DFT results

With rVV10, we obtain for Sn6SiS2O6 [No. 160] (remark: doubtful: the cell and its end members may not have kept one structure) an alloy formation enthalpy from the F-43m parent compounds Sn6SiO8 and Sn6SiS8 of 14.52 meV per atom.